First-principles data

## the aqueous cleavage of the Si-N bond of SiF3-NHSiH3 (a cluster model of silicon nitride) by OH⁻, 3 further explicit waters, etchant at 1 mol/L, associative path
DLPNO-CCSD(T)/CBS//B3LYP-D4 plus ωB97M-V/SMD solvation results
remark: this method missed its lab check; ωB97M-V's Si-N barriers are far below those from measured etch rates
Gibbs energy barrier at 25 °C (largest rise from the reactants or any minimum reached first): 66.5 kJ/mol
log10 of the Eyring rate per bond in s⁻¹ (25 °C, 1 mol/L of etchant): 1.1

## the aqueous cleavage of the Si-N bond of Si(NH2)3-NHSi(CH3)3 (a cluster model of SiCN) by F⁻, 3 further explicit waters, etchant at 1 mol/L, associative path
r²SCAN-D4/SMD//B3LYP-D4 results
remark: this method missed its lab check; ωB97M-V's Si-N barriers are far below those from measured etch rates
Gibbs energy barrier at 25 °C (largest rise from the reactants or any minimum reached first): 71.0 kJ/mol
log10 of the Eyring rate per bond in s⁻¹ (25 °C, 1 mol/L of etchant): 0.4

## Si-N hydrolysis reaction, assisted by H₂PO₄⁻, in aqueous etching of silicon nitride (modeled as a Si(NH₂)₂F-NHSiH₃ cluster), 3 extra explicit H2O, [etchant] = 1 M, associative pathway
ωB97M-V/SMD//B3LYP-D4 results
remark: this method missed its lab check; ωB97M-V's Si-N barriers are far below those from measured etch rates
Gibbs energy barrier at 25 °C (largest rise from the reactants or any minimum reached first): 37.9 kJ/mol
log10 of the Eyring rate per bond in s⁻¹ (25 °C, 1 mol/L of etchant): 6.2
log10 of the second-order Eyring rate constant per bond in L mol⁻¹ s⁻¹ (25 °C, dilute limit): 6.2

## Si–N bond cleavage by aqueous OH⁻ in the silicon nitride cluster model Si(NH₂)₂(OH)-N(SiH₃)₂, 3 extra explicit H2O, [etchant] = 1 M, associative alternative to the lowest pathway found
PBE0-D3(BJ)/SMD//B3LYP-D4 results
remark: this method missed its lab check; ωB97M-V's Si-N barriers are far below those from measured etch rates
Gibbs energy barrier at 25 °C (largest rise from the reactants or any minimum reached first): 64.7 kJ/mol

## acid hydrolysis of the Si–N bond in SiH(NH₂)₂-NHSiH₃ (a cluster model of H-rich nitride or polysilazane) by H₃O⁺ in aqueous solution, 3 extra explicit H2O, [etchant] = 1 M, associative alternative to the lowest pathway found
r²SCAN-D4/SMD//B3LYP-D4 results
remark: this method missed its lab check; ωB97M-V's Si-N barriers are far below those from measured etch rates
Gibbs energy barrier at 25 °C (largest rise from the reactants or any minimum reached first): 63.3 kJ/mol

## Si–N bond cleavage by aqueous HF₂⁻ in the silicon nitride cluster model Si(NH₂)₂F-NH₂, 3 extra explicit H2O, [etchant] = 1 M, associative pathway
r²SCAN-D4/SMD//B3LYP-D4 results
remark: this method missed its lab check; ωB97M-V's Si-N barriers are far below those from measured etch rates
Gibbs energy barrier at 25 °C (largest rise from the reactants or any minimum reached first): 31.2 kJ/mol
log10 of the Eyring rate per bond in s⁻¹ (25 °C, 1 mol/L of etchant): 7.3

## aqueous Si(OH)₃-Cl + H2O reaction (Si-Cl cleavage), direct reaction in pure water with no adduct, 3 more waters included explicitly, alternative to the lowest route found
ωB97M-V/SMD//B3LYP-D4 results
remark: this method missed its lab check
Gibbs energy barrier at 25 °C (largest rise from the reactants or any minimum reached first): 41.9 kJ/mol

## aqueous-phase oxidation of Ga(OH)₂(H₂O)-AsH₂ (a model cluster for GaAs) with H₂O₂ at the Ga-As bond, no further explicit waters, etchant at 1 mol/L, an alternative to the lowest path found, multistep oxidation
r²SCAN-D4/SMD//B3LYP-D4 results
remark: this method missed its lab check; the metal has fewer neighbors than in many solids, so may react far more easily than its film; the metal may hold too few waters; ωB97M-V's barriers on metals are below measured ones
Gibbs energy barrier at 25 °C (largest rise from the reactants or any minimum reached first): 65.8 kJ/mol